Calculated properties

When Ga2AsSb at −2% strain is calculated with golden rule with model ε(q) on k·p from HSE with spin-orbit coupling, exact exchange interpolated by composition, the log10 of the direct eeh Auger coefficient is -32.38 cm⁶/s.

When GaSb at a strain of +1.3% is calculated with VASP (HSE06, coarse mesh), the log10 of the direct eeh Auger coefficient is -28.67 cm⁶/s and the height of the lowest side valley (X or L) is 0.258 eV.